{"compound": "SrAuAl6", "space_group": "P4/mmm", "method": "DFT-r2SCAN", "ρ_a(300 K) [μΩ·cm]": 13, "c-axis resistivity at 300 K [μΩ·cm]": 20}
{"compound": "wurtzite zinc oxide", "space_group": "P63mc", "method": "DFT-r2SCAN", "r2SCAN band gap at 300 K [eV]": 0.94, "experiment": "band gap 3.37 eV (300 K)"}
{"compound": "Ba2CoMoO6", "space_group": "Fm-3m", "system": "at 300 K", "method": "r2SCAN+U", "median mean free path Λ of thermal energy carriers [nm]": 26, "thermal-conductivity-weighted median phonon group velocity [km s⁻¹]": 2.9, "median τ of heat-carrying phonons [ps]": 8.4}
{"compound": "Ba3Co2RuO9", "space_group": "Cm", "system": "evaluated at temperature T = 600 K", "method": "r2SCAN+U", "lattice thermal conductivity (κ_l) along [100] [W/(m K)]": 2.2, "lattice thermal conductivity along the b axis [W/(m K)]": 2.2, "κ_L along c [W/(m K)]": 2.4}
{"compound": "LiCeO2", "space_group": "P21/c", "system": "evaluated at temperature T = 300 K", "method": "r2SCAN+U", "frequency at which the normalised accumulated lattice thermal conductivity for 100 nm crystallites reaches 50% [cm-1]": 63, "frequency at which the normalised accumulated lattice thermal conductivity for 100 nm crystallites reaches 90% [cm-1]": 324}
{"compound": "PbSnTe2", "space_group": "R3m", "method": "r2SCAN with spin–orbit coupling", "remark": "The undoped crystal's own electrons and holes change the coefficient by 10 μV/K or more up to 10¹⁹ per cm³ at 300 K, up to 10²⁰ at 600 K and up to 10²⁰ at 900 K, and the second set's often at heavier doping and lower temperature too. Those values, of which some even have their sign reversed, hang on the gap, and on giving electrons and holes the same relaxation time. r2SCAN usually makes a gap too narrow. HSE06 gives these bands a gap of 0.16 eV", "a-axis electrical conductivity per relaxation time σ/τ of the undoped material at 300 K [×10¹⁸ per Ω m s]": 1.1, "a-axis electrical conductivity per relaxation time σ/τ of the undoped material at 600 K [×10¹⁸ per Ω m s]": 4.3, "a-axis electrical conductivity per relaxation time σ/τ of the undoped material at 900 K [×10¹⁸ per Ω m s]": 9.3, "intrinsic σ/τ along c at 300 K [×10¹⁸ per Ω m s]": 1.2, "intrinsic σ/τ along c at 600 K [×10¹⁸ per Ω m s]": 5.5, "intrinsic σ/τ along c at 900 K [×10¹⁸ per Ω m s]": 13}
{"compound": "SrNb4O6", "space_group": "P4/mmm", "system": "evaluated at temperature T = 300 K", "method": "DFT-r2SCAN", "median mean free path Λ of thermal energy carriers [nm]": 8.5, "thermal-conductivity-weighted median phonon group velocity [km s⁻¹]": 2.8, "median τ of heat-carrying phonons [ps]": 3.4}
{"compound": "Pb3Zn3WO6(PO4)2", "space_group": "P321", "method": "DFT-r2SCAN", "formation enthalpy [eV atom⁻¹]": -2.0}
{"compound": "inverse perovskite Ba3SiO", "method": "r2SCAN+rVV10", "remark": "without LO-TO splitting", "highest-frequency Γ mode without LO–TO splitting [cm-1]": 308}
{"compound": "CsCa(CO3)F", "space_group": "P-62m", "method": "DFT-r2SCAN", "constant-volume specific heat (Cv, 298 K) [kJ/(kg K)]": 0.507}
{"compound": "ZnGa2TeSe3", "space_group": "P1", "system": "evaluated at temperature T = 300 K", "method": "r2SCAN+rVV10", "lattice thermal conductivity [W/(m K)]": 7.5, "isotope-pure lattice thermal conductivity (LTC) [W/(m K)]": 7.7, "κ_L at 100 nm grain size [W/(m K)]": 3.8, "lattice thermal diffusivity [mm²/s]": 4.8, "isochoric heat capacity per unit volume [MJ/(m³ K)]": 1.55, "heat-capacity-weighted anharmonic phonon linewidth as a percentage of frequency": 0.76}
{"compound": "PrPdP", "space_group": "P63/mmc", "method": "r2SCAN with spin–orbit coupling", "remark": "The undoped crystal's own electrons and holes change the coefficient by 10 μV/K or more up to 10²¹ per cm³ at 300 K, up to 10²¹ at 600 K and up to 10²¹ at 900 K, and the second set's often at heavier doping and lower temperature too. Those values, of which some even have their sign reversed, hang on the overlap, and on giving electrons and holes the same relaxation time. r2SCAN can close a real gap. In the DFT code and without spin-orbit coupling, HSE06 gives these bands no gap", "undoped electrical conductivity over relaxation time at 300 K [×10¹⁸ per Ω m s]": 150, "undoped electrical conductivity over relaxation time at 600 K [×10¹⁸ per Ω m s]": 150, "undoped electrical conductivity over relaxation time at 900 K [×10¹⁸ per Ω m s]": 150}
{"compound": "LiAlB2O5", "space_group": "C2/c", "method": "DFT-r2SCAN", "strongest IR peak position [cm-1]": 1414, "infrared intensity I_IR of the strongest IR-active phonon [km/mol]": 1843, "sum of IR intensities [km/mol]": 6837, "highest polar LO phonon frequency [cm-1]": 1563}
{"compound": "Sm3Si2O6Cl5", "space_group": "C2/m", "method": "DFT-r2SCAN", "remark": "has imaginary modes; without LO-TO splitting", "highest-frequency Γ mode without LO–TO splitting [cm-1]": 1119}
{"compound": "Ba2SiTe2S2", "space_group": "P21/m", "method": "r2SCAN+rVV10", "centroid of the Ba-projected phonon DOS [cm-1]": 81, "centroid of the Si-projected phonon DOS [cm-1]": 359, "centroid of the Te-projected phonon DOS [cm-1]": 88, "centroid of the S-projected phonon DOS [cm-1]": 232}
{"compound": "post-perovskite CaPtO3", "method": "DFT-r2SCAN", "remark": "without LO-TO splitting", "highest-frequency Γ mode without LO–TO splitting [cm-1]": 671}
{"compound": "CuMn2(PO4)2", "space_group": "P-1", "system": "evaluated at temperature T = 600 K", "method": "r2SCAN+U", "lattice thermal conductivity (κ_l) along [100] [W/(m K)]": 3.9, "lattice thermal conductivity along the b axis [W/(m K)]": 3.5, "κ_L along c [W/(m K)]": 3.2}
{"compound": "CdSb2", "space_group": "I4122", "system": "evaluated at temperature T = 600 K", "method": "r2SCAN+rVV10", "lattice thermal conductivity along the a axis within a single 100 nm grain [W/(m K)]": 0.49, "lattice thermal conductivity along the b axis within a single 100 nm grain [W/(m K)]": 0.49, "c-axis lattice thermal conductivity of a single 100 nm grain [W/(m K)]": 1.0}
{"compound": "CaSb2S4", "space_group": "C2", "method": "r2SCAN+rVV10 and r2SCAN", "average longitudinal optical (LO) phonon energy [meV]": 27}
{"compound": "AgCu2TaSe4", "space_group": "P-42m", "method": "r2SCAN+rVV10 and r2SCAN", "position of the strongest Raman peak [cm-1]": 241, "% of total integrated Raman intensity in the dominant peak": 49, "absolute Raman scattering efficiency of the strongest line [×10⁻⁹ per cm per sr]": 1900, "Raman efficiency (total) [×10⁻⁹ per cm per sr]": 4000, "average high-frequency dielectric constant ε_∞": 6.22}
{"compound": "kurgantaite SrCaB5O9Cl·H2O", "method": "DFT-r2SCAN", "remark": "signs depend on the cell's orientation", "piezo coefficient d21 [pC/N]": -9.5, "piezo coefficient d22 [pC/N]": 9.3, "piezo coefficient d23 [pC/N]": -4.6, "piezo coefficient d24 [pC/N]": 5.7, "piezo coefficient d25 [pC/N]": 1.4, "piezo coefficient d26 [pC/N]": 2.9}
{"compound": "monoclinic zinc diarsenide", "method": "DFT-r2SCAN", "electron Fröhlich coupling constant": 0.095, "polaron binding energy E_pol (electron) [meV]": 2.1, "electron polaron effective mass [m_e]": 0.15, "hole Fröhlich coupling constant": 0.157, "polaronic binding energy of a hole [meV]": 3.5, "polaron-renormalized hole effective mass [m_e]": 0.26}
{"compound": "Tm2CdGe2", "space_group": "P4/mbm", "system": "holes", "method": "DFT-HSE06", "thermoelectric power at 300 K and a carrier density of 1e+18 cm⁻³ [uV/K]": 0, "thermoelectric power at 300 K and a carrier density of 1e+19 cm⁻³ [uV/K]": 0, "thermoelectric power at 300 K and a carrier density of 1e+20 cm⁻³ [uV/K]": 0, "thermoelectric power at 300 K and a carrier density of 1e+21 cm⁻³ [uV/K]": 1}
{"compound": "Na2MgCl4", "space_group": "Pbam", "method": "DFT-r2SCAN", "calculated minimum vertical gap between the valence and conduction bands [eV]": 5.81}
{"compound": "potassium dodecahydro-closo-dodecaborate (K2B12H12)", "space_group": "Fm-3", "system": "evaluated at temperature T = 300 K", "method": "DFT-r2SCAN", "ω at 50% κ_ph accumulation [cm-1]": 52, "ω at 90% κ_ph accumulation [cm-1]": 97}
{"compound": "cherepanovite (rhodium monoarsenide)", "method": "DFT-r2SCAN", "direction-averaged coefficient of linear thermal expansion (CLTE) at 300 K [×10⁻⁶ K⁻¹]": 11.2, "average linear thermal expansion coefficient between 300 and 1000 K [×10⁻⁶ K⁻¹]": 11.8, "mean linear CTE at 300 K (full QHA) [×10⁻⁶ K⁻¹]": 12.1, "electronic contribution to the CTE [×10⁻⁶ K⁻¹]": 0.1, "Gruneisen constant at 300 K": 2.22, "thermal pressure coefficient at 300 K [MPa/K]": 5.6}
{"compound": "Pb3(SeO3)2I2", "space_group": "C2/c", "method": "DFT-HSE06", "electronic part of the relative permittivity (ε_el)": 4.67, "refractive index n": 2.16, "birefringence": 0.235, "below-gap reflectance": 0.135, "electronic polarizability α_e [Å³ per formula unit]": 37.5}
{"compound": "BaMnTeO6", "space_group": "P312", "method": "r2SCAN+U", "constant-volume specific heat (Cv, 298 K) [kJ/(kg K)]": 0.396}
{"compound": "BiRuO4", "space_group": "C2/c", "method": "DFT-r2SCAN", "total magnetic moment per atom [μB per atom]": 0.0}
{"compound": "stillwellite-type BaBAsO5", "method": "DFT-r2SCAN", "linear strain along a (%) per 1% increase in volume": 0.39, "Δc/c (%) per 1% ΔV/V": 0.23}
{"compound": "KCdAs", "space_group": "P4/nmm", "method": "r2SCAN+rVV10", "formation enthalpy [eV atom⁻¹]": -0.6}
{"compound": "HgSbAs", "space_group": "R3m", "system": "electrons in the conduction band", "method": "r2SCAN with spin–orbit coupling", "remark": "The undoped crystal's own electrons and holes change the coefficient by 10 μV/K or more up to 10²¹ per cm³ at 300 K, up to 10²¹ at 600 K and up to 10²¹ at 900 K, and the second set's often at heavier doping and lower temperature too. Those values hang on the overlap, and on giving electrons and holes the same relaxation time. r2SCAN can close a real gap. HSE06 gives these bands no gap", "thermoelectric power at 900 K and a carrier density of 1e+18 cm⁻³ [uV/K]": -48, "thermoelectric power at 900 K and a carrier density of 1e+19 cm⁻³ [uV/K]": -48, "thermoelectric power at 900 K and a carrier density of 1e+20 cm⁻³ [uV/K]": -49, "thermoelectric power at 900 K and a carrier density of 1e+21 cm⁻³ [uV/K]": -54}